Computed values

C13H16N4O4S in P-1 by r2SCAN+SOC => valence spin splitting 0.00 meV, valence spin splitting coefficient α 0.00 eV Å, conduction spin splitting 0.00 meV, conduction spin splitting coefficient α 0.00 eV Å
Sc5TeSe4 in Immm by r2SCAN meta-GGA => shear modulus 41.3 GPa, Young's modulus 106 GPa, Poisson ratio 0.29, density 5.19 g/cm³, hydrostatic bulk modulus 82.5 GPa, universal anisotropy index 2.1